Simulation summary

| Crystal | Symmetry | Functional | Result |
|---|---|---|---|
| AlInZnTeSe<sub>3</sub> | P1, #1 | r2SCAN+rVV10 | elastic stiffness C11 60.0 GPa; elastic stiffness C12 36.4 GPa; elastic stiffness C13 30.2 GPa; elastic stiffness C22 58.2 GPa; elastic stiffness C23 29.9 GPa; elastic stiffness C33 58.8 GPa |
| Cs2Cu2CdBr6 | C2/m | r2SCAN+rVV10 | unsigned quadrupole coupling constant (QCC) of Cu 54.5 MHz; highest ν<sub>NQR</sub>(Cu) 27.2 MHz; electric field gradient (EFG) V<sub>zz</sub> at cadmium nuclei 2.46 ×10²¹ V/m²; Cd-site field-gradient asymmetry parameter 0.16 |